{"formula": "pristine Ta(110)", "case": "C atom (bonded to H, N and C, and to Ta of the surface; C-N 1.45 Å, C-C 1.50 Å, C-surface Ta 2.35 Å) of intact adsorbed pyridine, coverage = 0.81/nm2", "xc": "PBEsol ΔSCF on r²SCAN+rVV10 geometries", "remark": "its lab check passed, but had no case like this", "C 1s binding energy (referenced to the Fermi level, calibrated to one measured line) [eV]": 284.82}
{"formula": "bare anatase TiO2(101)", "case": "C atom (bonded to 3 F and C; one of 2 alike) of intact adsorbed hexafluoroacetylacetone (enol), coverage 0.86 per nm²", "xc": "HSE06 ΔSCF on r²SCAN+rVV10 geometries", "remark": "its lab check passed, but had no case like this; at best metastable, as a reacted form is lower", "C 1s core-level binding energy (CLBE, from the surface's pre-adsorption vacuum level, aligned to one measured peak) [eV]": 297.88}
{"formula": "clean β-Ga2O3(010) surface", "case": "C atom (bonded to 3 F and C; C-F 1.32 to 1.41 Å, C-C 1.50 Å) of intact adsorbed hexafluoroacetylacetone (enol), coverage = 0.73/nm2", "xc": "r²SCAN ΔSCF on r²SCAN+rVV10 geometries", "remark": "its lab check passed, but had no case like this; the surface is metastable, as it has a lower form; at best metastable, as a reacted form is lower; a bond of the surface opens; less sure, as electrons probably drifted into a level that the hole pulls down", "C 1s core-level binding energy (CLBE, from the surface's pre-adsorption vacuum level, aligned to one measured peak) [eV]": 298.61}
{"formula": "pristine Cu(111)", "case": "C atom (bonded to 2 H, C and In) of intact adsorbed (3-dimethylaminopropyl)dimethylindium, coverage = 1.14/nm2", "xc": "PBEsol ΔSCF on r²SCAN+rVV10 geometries", "remark": "its lab check passed, but had no case like this; partly dissociated, with a bond stretched by over 18%; at best metastable, as a reacted form is lower", "C 1s binding energy (referenced to the Fermi level, calibrated to one measured line) [eV]": 283.06}
{"formula": "pristine Ru(0001)", "case": "C atom (bonded to H, 2 C and Co, and to Ru of the surface; one of 4 alike) of intact adsorbed CoCp2, coverage = 0.99/nm2", "xc": "PBEsol ΔSCF on r²SCAN+rVV10 geometries", "remark": "its lab check passed, but had no case like this; may be in another magnetic state", "C 1s binding energy (referenced to the Fermi level, calibrated to one measured line) [eV]": 284.82}
{"formula": "bare Ge(100) p(2×2) surface with tilted dimers", "case": "C atom (in C6H14N; bonded to 3 H and C; one of 4 alike) of the adsorbed product of the step SiH3(NiPr2) → SiH3* + NiPr2*, coverage = 0.78/nm2", "xc": "PBEsol ΔSCF on r²SCAN+rVV10 geometries", "remark": "its lab check passed, but had no case like this; the product may have lower forms", "C 1s core-level binding energy (CLBE, from the surface's pre-adsorption vacuum level, aligned to one measured peak) [eV]": 289.18}
{"formula": "a-HfO2 with OH coverage of 6.7 nm⁻²", "case": "C atom (in a molecule with no bond to the surface; bonded to 2 C; one of 2 alike) of intact adsorbed 3-hexyne, coverage = 0.84/nm2", "xc": "PBEsol ΔSCF on r²SCAN+rVV10 geometries", "remark": "its lab check passed, but had no case like this; one small patch, and a learned potential made the glass", "C 1s core-level binding energy (CLBE, from the surface's pre-adsorption vacuum level, aligned to one measured peak) [eV]": 289.14}
{"formula": "pristine Mo(110)", "case": "C atom (bonded to 2 C and Co, and to Mo of the surface) of intact adsorbed dicobalt hexacarbonyl tert-butylacetylene, coverage = 0.65/nm2", "xc": "PBEsol ΔSCF on r²SCAN+rVV10 geometries", "remark": "its lab check passed, but had no case like this; partly dissociated, with a bond stretched by over 18%", "C 1s binding energy (referenced to the Fermi level, calibrated to one measured line) [eV]": 283.65}
{"formula": "amorphous SiO2 with 2.1 OSiMe3 and 2.1 OH per nm²", "case": "surface C atom (bonded to 3 H, and to C of the adsorbate; 1.0 Å below the adsorbate-free surface's top heavy atom) beside reacted tBuCOOH (turned into C6H13O2 (with CH3 from the slab, on Si)), coverage 0.69 per nm²", "xc": "r²SCAN ΔSCF on r²SCAN+rVV10 geometries", "remark": "its lab check passed, but had no case like this; one small patch, and a learned potential made the glass; the surface is metastable, as it has a lower form; other products may be lower", "C 1s core-level binding energy (CLBE, from the surface's pre-adsorption vacuum level, aligned to one measured peak) [eV]": 289.26}
{"formula": "hydroxyl-covered hexagonal La2O3(0001) bearing 10.0 OH groups per square nanometer", "case": "C atom (in C3H9Si; bonded to 3 H and Si; one of 3 alike) of reacted SiMe3Cl (split into C3H9Si (on O) and Cl (on La)), coverage = 0.83/nm2", "xc": "HSE06 ΔSCF on r²SCAN+rVV10 geometries", "remark": "its lab check passed, but had no case like this; one of several forms of this termination; the surface is metastable, as it has a lower form; other products may be lower; a little less sure, as it converged slowly", "C 1s core-level binding energy (CLBE, from the surface's pre-adsorption vacuum level, aligned to one measured peak) [eV]": 287.88}
{"formula": "β-Si3N4(0001) with 6.0 NH2 and 6.0 NH per nm²", "case": "C atom (in a molecule with no bond to the surface; bonded to 3 H and C; one of 3 alike) of intact adsorbed (3-aminopropyl)triethoxysilane, coverage 0.67 per nm²", "xc": "r²SCAN ΔSCF on r²SCAN+rVV10 geometries", "remark": "its lab check passed, but had no case like this", "C 1s core-level binding energy (CLBE, from the surface's pre-adsorption vacuum level, aligned to one measured peak) [eV]": 289.49}
{"formula": "GaN(0001) surface with 3/4 of the topmost Ga atoms terminated by OH and the remaining 1/4 by H2O", "case": "C atom (in C5H16NSi, which has no bond to the surface; bonded to 3 H and Si; C-Si 1.85 Å; one of 2 alike) of reacted SiMe3(NMe2) (turned into C5H16NSi (with H from the slab, with no bond to the surface)), coverage = 0.95/nm2", "xc": "PBEsol ΔSCF on r²SCAN+rVV10 geometries", "remark": "its lab check passed, but had no case like this; the slab has an unscreened polarization field; the surface is metastable, as it has a lower form; the slab's own field lowers the top's lines by roughly 0.2 eV against the substrate's; other products may be lower", "C 1s core-level binding energy (CLBE, from the surface's pre-adsorption vacuum level, aligned to one measured peak) [eV]": 289.97}
{"formula": "bare Si(100) p(2×2) surface with tilted dimers", "case": "C atom (bonded to 3 H and N; one of 4 alike) of intact adsorbed Hf(NEtMe)4, coverage = 0.42/nm2", "xc": "HSE06 ΔSCF on r²SCAN+rVV10 geometries", "remark": "its lab check passed, but had no case like this", "C 1s core-level binding energy (CLBE, from the surface's pre-adsorption vacuum level, aligned to one measured peak) [eV]": 290.86}
{"formula": "clean Cu2O(111) slab", "case": "C atom (bonded to O and 2 C) of intact adsorbed hexafluoroacetylacetone (enol), coverage = 0.81/nm2", "xc": "r²SCAN ΔSCF on r²SCAN+rVV10 geometries", "remark": "its lab check passed, but had no case like this; another termination may be more stable; the surface is metastable, as it has a lower form; includes a rearrangement of the slab; at best metastable, as a reacted form is lower; less sure, as electrons probably drifted into a level that the hole pulls down", "C 1s core-level binding energy (CLBE, from the surface's pre-adsorption vacuum level, aligned to one measured peak) [eV]": 291.51}
{"formula": "distorted cubic TaN(100) without adsorbates", "case": "C atom (bonded to 2 H and C, and to Ta of the surface; one of 2 alike) of intact adsorbed C2H4, coverage = 0.65/nm2", "xc": "PBEsol ΔSCF on r²SCAN+rVV10 geometries", "remark": "its lab check passed, but had no case like this; the thin slab distorts; the surface is metastable, as it has a lower form; the slab is probably too thin, so it may be 0.4 eV off", "C 1s binding energy (referenced to the Fermi level, calibrated to one measured line) [eV]": 283.23}
{"formula": "bare Rh(111)", "case": "C atom (bonded to 2 H, N and C; one of 2 alike) of intact adsorbed HNEt2, coverage 1.01 per nm²", "xc": "r²SCAN ΔSCF on r²SCAN+rVV10 geometries", "remark": "its lab check passed, but had no case like this", "C 1s binding energy (referenced to the Fermi level, calibrated to one measured line) [eV]": 285.57}